{"compound": "BP", "space_group": "F-43m", "system": "pure shear stress on the (111) plane in the [11-2] direction", "method": "r2SCAN", "strain normal to the plane (at 1.4% shear strain) [%]": 0.0, "strain normal to the plane (at 3.5% shear strain) [%]": 0.0, "strain normal to the plane (at 7% shear strain) [%]": 0.2, "strain normal to the plane (at 10.5% shear strain) [%]": 0.3, "strain normal to the plane (at 14% shear strain) [%]": 0.5, "strain normal to the plane (at 17.5% shear strain) [%]": 0.7}
{"compound": "hexagonal GaN", "system": "defect pair of a Ca atom occupying a Ga lattice site and an As atom occupying a N lattice site (Ca(Ga)–As(N)), minimum-energy configuration at every charge state", "method": "HSE06", "remark": "not checked against measurements", "relaxation volume (charge +2, Fermi level at the valence band top) [Å³]": 25.4, "relaxation volume (charge +2, Fermi level at the conduction band bottom) [Å³]": 37.6, "slope of the formation energy with tensile biaxial strain in the (001) plane (charge +2, Fermi level at the valence band top) [meV/%]": -457, "slope of the formation energy with tensile strain under uniaxial stress along [100] (charge +2, Fermi level at the valence band top, minimum over orientations) [meV/%]": -229, "slope of the formation energy with tensile strain under uniaxial stress along [100] (charge +2, Fermi level at the valence band top, maximum over orientations) [meV/%]": -41}
{"compound": "CH3CH(CH3)CH3* on Al/Ru-terminated RuAl(110)", "method": "detailed balance with unit sticking on rev-vdW-DF2", "remark": "this method missed its lab check on binding energies", "log10 of the desorption rate constant in s⁻¹ (200 °C)": 9.6, "log10 of the desorption rate constant in s⁻¹ (300 °C)": 10.6, "log10 of the desorption rate constant in s⁻¹ (400 °C)": 11.3}
{"compound": "inward hopping of B at the Ru (10-10) facet", "system": "1.4 B atoms/nm², from the lowest-energy site within 2.15 Å below the surface to the lowest-energy site at a depth of 2.15–4.3 Å", "method": "r²SCAN+rVV10 on rescaled rev-vdW-DF2 geometries", "remark": "not checked against measurements; a host atom moved far off its site", "overall barrier (without zero-point energy) [eV]": 2.62}
{"compound": "amorphous HfO2 with 6.7 OH per nm², then modified (OH replaced by Cl: 1.7 per nm²)", "system": "recoil ejection of Hf from the surface, kick along the outward normal to the Hf atom, which has 6 Hf-O and 1 Hf-Cl bonds to the surface and lies 3.57 Å below the highest atom, 1.19 nm² cell at 0 K", "method": "r²SCAN molecular dynamics", "remark": "not checked against measurements; may be off, as the trajectory didn't conserve energy well; may be lower, as a weaker kick's trajectory was cut short; it passes close to another atom; a learned potential made the glass; from the kinematics of one elastic head-on hit from behind, so not a sputtering threshold", "minimum He ion energy to give the threshold recoil [eV]": 144, "minimum Ne ion energy to give the threshold recoil [eV]": 33.8, "minimum Ar ion energy to give the threshold recoil [eV]": 20.7, "minimum Kr ion energy to give the threshold recoil [eV]": 14.2, "minimum Xe ion energy to give the threshold recoil [eV]": 12.6, "minimum electron energy to give the threshold recoil [keV]": 624}
{"compound": "In-Ga-Zn oxide (amorphous, 2:1:3 metal atomic ratio)", "system": "O atom (bonded to 2 In, 1 Ga and 1 Zn; 2.71 Å from the defect) at an O vacancy holding one H (charge -1; as H on metal; the missing O was bonded to 2 In and 2 Zn; nearest metals Zn at 1.8 Å, Zn at 1.9 Å, In at 2.4 Å, In at 3.1 Å and Zn at 3.5 Å)", "method": "r2SCAN", "remark": "such values missed their lab check; a learned potential made the glass; the structure isn't a minimum in HSE06; it may ionize in a larger cell; metals trap two of the electrons, and in HSE06 such forms are almost never as stable as charge +1", "quadrupole coupling C_Q of ¹⁷O [MHz]": -2.48, "field-gradient asymmetry η": 0.50}
{"compound": "α-cristobalite SiO2(101) with 4.9 single silanols per nm²", "system": "reaction O-GaCl2* + H2O → O-GaCl(OH)* + HCl (co-reactant's ligand exchange; following O-H* + GaCl3 → O-GaCl2* + HCl; the grafted Ga is bonded to one O and one OH of the surface), 1.63 nm² cell", "method": "RPBE//r²SCAN+rVV10", "remark": "r2SCAN+rVV10 missed its lab check on barriers; a higher saddle may lie on the way", "activation barrier (from the adsorbed state) [eV]": 1.35, "transition-state energy (relative to the separated reactants) [eV]": 0.86, "reverse barrier (from the adsorbed products) [eV]": 0.28, "overall barrier (largest rise from any state to a later one, desorption included) [eV]": 1.35}
{"compound": "short-circuited W(110)/Pca2_1-Hf0.5Zr0.5O2(001)/W(110) heterostructure", "system": "8 cation planes thick, ordered alloy, bcc W strained to fit the film, abrupt single-domain model, polarization counted from cubic fluorite, with Sr in place of all the outermost cations and 1 O removed for each outermost cation at its top interface, at the bottom electrode", "method": "LDA on r²SCAN+rVV10 geometries", "remark": "the same calculation in r2SCAN+rVV10 missed its lab check; includes any change in the interface's bonding", "change in the electron barrier on polarization switching (pointing away from the electrode minus toward it) [eV]": -0.19}
{"compound": "a-Si3N4 (4.3 F nm⁻², 4.3 NH nm⁻²)", "system": "etch step (*N)3SiF + H(g) → (*N)2SiHF + *N• (H• breaking the Si-N back bond, from the Si side), before the step the site Si has bonds of 1.58 (to F) and 1.73, 1.77 and 1.80 Å (to N), of which the 1.80 Å one breaks, 1.16 nm² slab cell", "method": "r²SCAN+rVV10", "remark": "not checked against measurements; its edge-sharing tetrahedra may be unusually reactive; one patch of a glass that a learned potential made; one site of one small amorphous model; the surface is metastable, as it has a lower form", "reaction energy (from the separated reactants to the product) [eV]": -0.61}
{"compound": "initially bare 4H-SiC(11-20), after adsorbing 7.5 Br per nm²", "system": "reaction 1/2 Br2(g) → Br(surface), 1.07 nm² cell", "method": "RPBE//r²SCAN+rVV10", "remark": "r2SCAN+rVV10 missed its lab check on metals", "mean reaction energy (from zero up to this coverage) [eV]": -1.13, "mean reaction energy (from 3.7 per nm² up to this coverage) [eV]": -0.90}
{"compound": "Ta3N5 glass", "system": "reaction Ta-N + H2S → Ta-SH + H-N of one molecule with one Ta-N bond, single representative site, r(Ta–N) = 2.09 Å, 5 N on the attacked Ta, 4 Ta on the leaving N, angles to the bond 97°/99°/148°", "method": "r²SCAN+rVV10", "remark": "barely checked against measurements; a learned potential made the glass; other bonds change too; probably about 0.2 eV too low, to judge by coupled cluster on molecules; the search is unsure in glasses with a metal; the attacked bond doesn't fully break", "transition-state energy (relative to the free gas and the empty glass) [eV]": 1.83, "activation barrier (from the molecule's lowest state beside the bond) [eV]": 0.31}
{"compound": "In2O3 (Ia-3) with Br on 4.17% of the O sites (1.9×10²¹ cm⁻³)", "system": "periodic array of neutral dopants, at the undoped r2SCAN lattice", "method": "r2SCAN", "remark": "the same calculation in HSE06 missed its lab check", "change from spin-orbit coupling in the optical effective mass (undoped host with as many electrons in rigid bands) [%]": 0.0}